When Re-for-S substitution in a freestanding 2H-phase MoS2 monolayer is calculated with hybrid DFT (HSE06) (remark: a hybrid suits the metal reservoir poorly; a lower bound, as the guest's own compounds aren't counted; not checked against measurements), the E_form (neutral, Mo-rich, hcp Re reservoir) is 4.38 eV and the E_form (neutral, S-rich, hcp Re reservoir) is 5.84 eV.
When Bi_ad on free-standing ML 2H-MoTe2 is calculated with rev-vdW-DF2 (remark: not checked against measurements), the E_f(q = 0), referenced to bulk Bi is 2.32 eV.
We ran rev-vdW-DF2 on vanadium on W's site beside a vacancy of S in free-standing monolayer 2H-WS2 (remark: a lower bound, as the guest's own compounds aren't counted; not checked against measurements) and found that its formation energy in charge state 0, W-rich conditions, with V in equilibrium with bcc V is 1.72 eV and its formation energy in charge state 0, S-rich conditions, with V in equilibrium with bcc V is 0.47 eV.
We ran rev-vdW-DF2 on Cl-for-Se substitution in a freestanding 2H-phase WSe2 monolayer (remark: not checked against measurements) and found that its formation energy of the neutral defect relative to gas-phase Cl2 and solid Se is 1.10 eV.
When Nb on Mo's site beside a vacancy of Se in free-standing monolayer 2H-MoSe2 is calculated with hybrid DFT (HSE06) (remark: not checked against measurements), the formation energy when neutral (from bcc Nb, bcc Mo and solid Se) is 2.18 eV.